Calculated properties

tetragonal CuSn5O6 [P4mm] by rev-vdW-DF2 (remark: doubtful) -> density of states within about 0.4 eV of the Fermi energy 0.139 states/eV per atom